DFT results

MACE-MPA-0 (machine-learned potential) gives a Zn substitutional on Mg (Zn_{Mg}) in MgScIrPt (P4mm) (substitution level 1/8) a substitution energy of 0.5 eV.

DFT (PBEsol) gives a neutral Au vacancy defect (Vac_{Au}) in K3AuSe2 (R-3c) (24-atom supercell, referenced to the pure elements) a defect formation energy of 1.7 eV.

LDA (VWN) gives Ti2Co3Pt3 (R-3m) a calculated band gap of 0.0 eV.

PET-OMat-S (machine-learned potential) predicts that the (100) facet of Ag8Sb (I4/mmm) (17.4 Å thick) has a surface energy of 0.8 J/m².

DFT (PBEsol) gives PtPdNi2 (R3m) a bulk modulus of 229 GPa.

DFT (r2SCAN) gives the (11-20) facet of LaPtPdIn (R3m) (9.2 Å thick) a surface energy of 1.1 J/m².

HISS gives Pb substituting for Sn (next to 4 S and 2 Se) in a sheet of HfSn2S3Se3 (25% Pb) an electron affinity of 5.8 eV.

HSE06+D3(BJ) gives a neutral Mg vacancy (site 1 of 2) in Mg2Sn3ZnO6 (Pm) (24-atom cell) (remark: doubtful: the moment doesn't fit the electron count, so bands are partly filled on this k-mesh) a calculated widest gap near the Fermi level of 0.834 eV, a calculated gap between filled and empty levels of 0.000 eV, a net spin moment of the cell of 1 μB and a largest spin moment on one atom of 0.210 μB.

r²SCAN+D3(BJ) gives Ta3NbS8 (R3m) a density of 6.347 g/cm³, a mean distance to the nearest neighbour of 2.462 Å, a lattice constant a of 6.654 Å, a lattice constant c of 18.26 Å, a mean distance from Ta to its 6 nearest neighbours of 2.468 Å and a mean distance from Nb to its 6 nearest neighbours of 2.470 Å.

r²SCAN+rVV10 gives RuCo2NiPtAl5 (Amm2) a density of states within about 0.4 eV of the Fermi level of 0.414 states/eV per atom.

PET-OMAD-S (machine-learned potential) predicts that a Ga substitutional on Al (Ga_{Al}) (next to 2 Ir and 6 Rh) in IrRh5Al6 (C2/m) (substitution level 1/18) has a substitution energy of 0.8 eV.

hybrid DFT (HSE06) gives Ta5V4Mo (Cm) a calculated band gap of 0.0 eV.

DFT (r2SCAN) predicts that In5AsSb4 (I-4) has a volume of 34 Å³ per atom.

DFT (PBEsol) predicts that a neutral Na vacancy (site 2 of 3) in Na5NpO6 (C2/m) (36-atom cell, from the pure elements) has a defect formation energy of 3.8 eV.

hybrid DFT (HSE06) predicts that the (100) facet of orthorhombic bismuth trifluoride (16.3 Å thick) has an electron affinity of 2.5 eV.

DFT (r2SCAN) gives a neutral Ni-on-Al antisite (next to 10 Al and 2 Ni) in NiAl3 (Pmmm) (32-atom cell) a mean outward shift of the defect site's first shell of neighbours of -0.058 Å and a largest shift of a host atom of 0.105 Å.